{"compound": "Sc2InS", "space_group": "P63/mmc", "method": "r²SCAN", "theoretical density [g/cm^3]": 4.677, "average distance from each atom to its closest neighbor [Å]": 2.683, "length of lattice vector a [Å]": 3.582, "c-axis lattice parameter [Å]": 15.13, "S-site bond length averaged over the 6 nearest neighbours [Å]": 2.547}
{"compound": "V2NbSe4Te2", "space_group": "P3m1", "system": "ferromagnetic (11-20) planes stacked antiferromagnetically", "method": "rev-vdW-DF2", "theoretical density [g/cm^3]": 6.470, "average distance from each atom to its closest neighbor [Å]": 2.594}